Computed values

With DFT-HSE06, we obtain for interstitial O near the monoclinic HfO₂(001)/amorphous SiO₂ interface (m-HfO₂ side, d = 0.1 Å from interface 1, q = +2: bonded to 1 O, q = -2: bonded to 2 Si) (remark: one site in one model; its depth differs with its charge; this method missed its lab check) an isotropic 17O hyperfine parameter at the most spin-polarized atom in charge state +1 of -49.3 MHz.